Compound & Symmetry & System & Method & Remark & Result \\
\hline
ScIrRhGa & F-43m & on the lattice of ScIrCoGa & DFT (PBEsol) & - & lowest optical phonon at the zone centre (negative if imaginary) 186.9 cm⁻¹ \\
chalcopyrite ZnGeAs2 & I-42d & -3% uniaxial strain along [100], other dimensions held & SevenNet-0 (machine-learned potential) & - & energy relative to the unstrained cell 4.962 meV/atom; uniaxial stress, positive in tension -2.264 GPa \\
YGaF6 & Fm-3m & - & PET-MAD-S 1.6 (machine-learned potential) & without LO-TO splitting & highest zone-center phonon frequency 642 cm-1 \\
CdHg3ZnS5 & R3m & external pressure of 0.5 GPa & r²SCAN50 & - & calculated smallest direct gap 3.358 eV \\
BeZn2Te3 & P3m1 & external pressure of 1 GPa & HSE06 hybrid DFT & - & calculated band gap 2.73 eV \\
YLuPAsO8 & I-4m2 & - & DFT (PBEsol) & without LO-TO splitting & highest zone-center phonon frequency 1028 cm-1 \\
BaPtBiO6 & P312 & -1% uniaxial strain along [11-20] & MACE-MPA-0 (machine-learned potential) & - & lowest optical phonon at the zone centre (negative if imaginary) 73.70 cm⁻¹ \\
CuTi2SbP2 & Pmm2 & - & DFT-LDA & - & density of states within about 0.4 eV of the Fermi level 0.697 states/eV per atom \\
Pd3AgAuSn & Pm & - & HSE06 hybrid DFT & - & density of states within about 0.4 eV of the Fermi level 0.244 states/eV per atom; energy of mixing from Pd3Ag2Sn and Pd3Au2Sn in the Cmmm structure -4.830 meV/atom \\
InAl2P2Sb & Imm2 & at the lattice parameters of InAl2P2As & r2SCAN meta-GGA & - & mean distance to the nearest neighbour 2.389 Å; mean distance from the Sb site to its 4 nearest neighbours 2.643 Å \\
In2Si2O7 & P21/c & - & r2SCAN meta-GGA & - & mean distance from the In site to its 6 nearest neighbours 2.179 Å \\
Sn4Se5S3 & Cm & - & PBEsol+D3(BJ) & - & mean electron effective mass 0.33 m_e \\
InAlSe3 & C2/m & at 6 GPa & HSE06+D3(BJ) & - & calculated band gap 0.87 eV \\
SrRh2P2 & I4/mmm & - & PET-OMAD-S (machine-learned potential) & - & bulk modulus 82 GPa \\
Y4GePTe2 & P2/m & - & AM05 & - & density of states within about 0.4 eV of the Fermi level 0.287 states/eV per atom \\
Mg2SnGeS6 & R3 & - & DFT-LDA & - & calculated band gap 0.89 eV \\